Crystal, Symmetry, Method, Result
Rh8Pt, #139, GGA-PBEsol, C33 463.8 GPa; C44 201.6 GPa; Poisson's ratio (Voigt–Reuss–Hill average) 0.262; vL (polycrystal) 6.144 km s⁻¹; vt (polycrystal) 3.488 km s⁻¹; elastic-constant Debye temperature TD 482.9 K
YSc2Pd3, P4/mmm, GGA-PBEsol, C33 169.3 GPa; C44 39.38 GPa; Poisson's ratio (Voigt–Reuss–Hill average) 0.349; vL (polycrystal) 4.708 km s⁻¹; vt (polycrystal) 2.265 km s⁻¹; elastic-constant Debye temperature TD 286.6 K
VPt8, I4/mmm, GGA-PBEsol, C33 385.0 GPa; C44 127.6 GPa; Poisson's ratio (Voigt–Reuss–Hill average) 0.343; vL (polycrystal) 4.562 km s⁻¹; vt (polycrystal) 2.229 km s⁻¹; elastic-constant Debye temperature TD 304.1 K
Au3Ag5, #119, GGA-PBEsol, C33 164.2 GPa; C44 52.36 GPa; Poisson's ratio (Voigt–Reuss–Hill average) 0.381; vL (polycrystal) 3.647 km s⁻¹; vt (polycrystal) 1.597 km s⁻¹; elastic-constant Debye temperature TD 209.8 K
BaNiAuP, #129, GGA-PBEsol, C33 110.8 GPa; C44 18.96 GPa; Poisson's ratio (Voigt–Reuss–Hill average) 0.321; vL (polycrystal) 3.684 km s⁻¹; vt (polycrystal) 1.893 km s⁻¹; elastic-constant Debye temperature TD 229.2 K
In5Ga3Se6S2, P3m1, rVV10, C33 40.51 GPa; C44 7.97 GPa; Poisson's ratio (Voigt–Reuss–Hill average) 0.286
In6AlN7, #160, GGA-PBEsol, C33 270.2 GPa; C44 47.57 GPa; Poisson's ratio (Voigt–Reuss–Hill average) 0.326; empirical Vickers hardness estimate 8.430 GPa
BaZnAlSi2, #119, GGA-PBEsol, C33 80.28 GPa; C44 47.64 GPa; Poisson's ratio (Voigt–Reuss–Hill average) 0.303; vL (polycrystal) 4.791 km s⁻¹; vt (polycrystal) 2.546 km s⁻¹; elastic-constant Debye temperature TD 310.7 K
Cr4AuGaC2, P-6m2, GGA-PBEsol, C33 351.0 GPa; C44 78.76 GPa; Poisson's ratio (Voigt–Reuss–Hill average) 0.305; vL (polycrystal) 6.032 km s⁻¹; vt (polycrystal) 3.194 km s⁻¹; elastic-constant Debye temperature TD 475.9 K
YRhAl5, #123, GGA-PBEsol, C33 203.6 GPa; C44 70.29 GPa; Poisson's ratio (Voigt–Reuss–Hill average) 0.228
Ta7V6, #166, GGA-PBEsol, C33 286.9 GPa; C44 54.52 GPa; Poisson's ratio (Voigt–Reuss–Hill average) 0.382; vL (polycrystal) 4.689 km s⁻¹; vt (polycrystal) 2.053 km s⁻¹; elastic-constant Debye temperature TD 275.7 K
La2PtAs2, #194, GGA-PBEsol, C33 120.4 GPa; C44 50.21 GPa; Poisson's ratio (Voigt–Reuss–Hill average) 0.309; vL (polycrystal) 4.218 km s⁻¹; vt (polycrystal) 2.218 km s⁻¹; elastic-constant Debye temperature TD 253.9 K
Sc4Rh2CoPd, #166, GGA-PBEsol, C33 216.4 GPa; C44 28.47 GPa; Poisson's ratio (Voigt–Reuss–Hill average) 0.397; vL (polycrystal) 5.054 km s⁻¹; vt (polycrystal) 2.085 km s⁻¹; elastic-constant Debye temperature TD 278.3 K
TiCuSn4, #124, GGA-PBEsol, C33 139.5 GPa; C44 18.64 GPa; Poisson's ratio (Voigt–Reuss–Hill average) 0.336; vL (polycrystal) 3.988 km s⁻¹; vt (polycrystal) 1.982 km s⁻¹; elastic-constant Debye temperature TD 241.9 K
RuPtNiAl3, P4mm, GGA-PBEsol, C33 350.6 GPa; C44 107.2 GPa; Poisson's ratio (Voigt–Reuss–Hill average) 0.298; vL (polycrystal) 5.894 km s⁻¹; vt (polycrystal) 3.163 km s⁻¹; elastic-constant Debye temperature TD 446.5 K
Pd7In, #139, GGA-PBEsol, C33 227.3 GPa; C44 82.74 GPa; Poisson's ratio (Voigt–Reuss–Hill average) 0.372; vL (polycrystal) 4.675 km s⁻¹; vt (polycrystal) 2.108 km s⁻¹; elastic-constant Debye temperature TD 286.6 K